First-principles data

polar orthorhombic (Pca21) Hf₀.₅Zr₀.₅O₂ with Ga on 6.25% of the cation sites and compensating vacancies on 1.56% of the O sites, (111) film at 0% biaxial strain, one quasi-random Hf15Zr15Ga2O63 cell, uniform polarization reversal through the tetragonal structure by DFT-LDA (remark: not checked against measurements; the tetragonal structure is distorted) -> polarization reversal barrier 44.5 meV per formula unit, energy difference between the reversed and initial states at fixed dopant positions 36.3 meV per formula unit, spontaneous polarisation along c, taken as half the switched charge 48.0 μC/cm²
polar orthorhombic (Pca21) Hf0.5Zr0.5O2 with Fe on 6.25% of the cation sites and compensating vacancies on 1.56% of the O sites, stress-free, one quasi-random Hf15Zr15Fe2O63 cell, uniform polarization reversal with oxygen crossing the cation planes, through Pbcm by HSE06 on r²SCAN+rVV10 geometries (remark: not checked against measurements) -> polarization reversal barrier 163.5 meV per formula unit
boron-doped wurtzite AlN (12.5% of cation sites), stress-free, one quasi-random Al42B6N48 cell, uniform polarization reversal through the layered hexagonal structure by HSE06 on r²SCAN+rVV10 geometries (remark: not checked against measurements) -> polarization reversal barrier 291.9 meV per formula unit
yttrium-doped wurtzite GaN (8.33% of cation sites), (0001) film at 0% biaxial strain, one quasi-random Ga44Y4N48 cell, uniform polarization reversal through the layered hexagonal structure by r²SCAN+rVV10 (remark: not checked against measurements) -> polarization reversal barrier 507.9 meV per formula unit, energy difference between the reversed and initial states at fixed dopant positions 0.4 meV per formula unit
polar orthorhombic (Pca21) Hf₀.₅Zr₀.₅O₂ with Ca on 6.25% of the cation sites and compensating vacancies on 3.12% of the O sites, stress-free, one quasi-random Hf15Zr15Ca2O62 cell, uniform polarization reversal with the polar and spacer layers swapping roles by GGA-PBEsol (remark: not checked against measurements) -> polarization reversal barrier 52.7 meV per formula unit, energy difference between the reversed and initial states at fixed dopant positions 44.0 meV per formula unit, spontaneous polarisation along c, taken as half the switched charge 44.8 μC/cm²
magnesium-doped wurtzite ZnO (66.7% of cation sites), (0001) film at -3% biaxial strain, one quasi-random Mg32Zn16O48 cell, uniform polarization reversal through the layered hexagonal structure by r²SCAN+rVV10 (remark: not checked against measurements) -> polarization reversal barrier 220.2 meV per formula unit, energy difference between the reversed and initial states at fixed dopant positions -0.2 meV per formula unit
scandium-doped wurtzite AlN (41.7% of cation sites), (0001) film at 0% biaxial strain, one quasi-random Al28Sc20N48 cell, uniform polarization reversal through the layered hexagonal structure by r²SCAN+rVV10 (remark: not checked against measurements) -> polarization reversal barrier 169.7 meV per formula unit, energy difference between the reversed and initial states at fixed dopant positions -2.6 meV per formula unit
scandium-doped wurtzite GaN (33.3% of cation sites), (0001) film at -3% biaxial strain, one quasi-random Ga32Sc16N48 cell, uniform polarization reversal through the layered hexagonal structure by DFT-LDA (remark: not checked against measurements) -> polarization reversal barrier 507.3 meV per formula unit, energy difference between the reversed and initial states at fixed dopant positions 0.8 meV per formula unit
ZrO₂ in space group Pca2₁ (No. 29), (111) film at -2% biaxial strain, uniform polarization reversal with the polar and spacer layers swapping roles by r²SCAN (remark: not checked against measurements) -> polarization reversal barrier 30.6 meV per formula unit, spontaneous polarisation along c, taken as half the switched charge 56.1 μC/cm²
polar orthorhombic (Pca21) Hf0.5Zr0.5O2 with Sc on 6.25% of the cation sites and compensating vacancies on 1.56% of the O sites, (111) film at -2% biaxial strain, one quasi-random Hf15Zr15Sc2O63 cell, uniform polarization reversal with oxygen crossing the cation planes, through Pbcm by HSE06 on r²SCAN+rVV10 geometries (remark: not checked against measurements) -> polarization reversal barrier 164.6 meV per formula unit
Hf₀.₅Zr₀.₅O₂ in the polar orthorhombic Pca2_1 structure with Al replacing 6.25% and Y replacing 6.25% of the cations, charge-balanced by vacancies on 3.12% of the O sites, stress-free, one quasi-random Hf14Zr14Al2Y2O62 cell, lowest unconstrained path found for polarization reversal in 32 formula units by GGA-PBEsol (remark: not checked against measurements) -> polarization reversal barrier 48.5 meV per formula unit
polar orthorhombic (Pca21) ZrO₂ with Al on 6.25% of the cation sites and compensating vacancies on 1.56% of the O sites, (001) film at +2% biaxial strain, one quasi-random Zr30Al2O63 cell, lowest unconstrained path found for polarization reversal in 32 formula units by HSE06 on r²SCAN+rVV10 geometries (remark: not checked against measurements; the polar phase is strongly distorted) -> polarization reversal barrier 57.8 meV per formula unit
polar orthorhombic (Pca21) ZrO₂ with Gd on 6.25% of the cation sites and compensating vacancies on 1.56% of the O sites, (111) film at +2% biaxial strain, one quasi-random Zr30Gd2O63 cell, uniform polarization reversal with the polar and spacer layers swapping roles by GGA-PBEsol (remark: not checked against measurements) -> polarization reversal barrier 9.6 meV per formula unit, energy difference between the reversed and initial states at fixed dopant positions -4.1 meV per formula unit, spontaneous polarisation along c, taken as half the switched charge 42.2 μC/cm²
polar Pca2₁ HfO₂ with cation-site fractions of 6.25% Sc and 6.25% Nb, stress-free, one quasi-random Hf28Sc2Nb2O64 cell, uniform polarization reversal with the polar and spacer layers swapping roles by DFT-LDA (remark: not checked against measurements; another path to the same state is lower) -> polarization reversal barrier 126.1 meV per formula unit
polar orthorhombic (Pca21) ZrO₂ with Sc on 6.25% of the cation sites and compensating vacancies on 1.56% of the O sites, (111) film at -3% biaxial strain, one quasi-random Zr30Sc2O63 cell, lowest unconstrained path found for polarization reversal in 32 formula units by r²SCAN (remark: not checked against measurements; the path passes a structure below both polar states) -> polarization reversal barrier 6.4 meV per formula unit
wurtzite AlN with Gd on 8.33% of the cation sites, (0001) film at -3% biaxial strain, one quasi-random Al44Gd4N48 cell, lowest unconstrained path found for polarization reversal in 48 formula units by r²SCAN (remark: not checked against measurements) -> polarization reversal barrier 69.4 meV per formula unit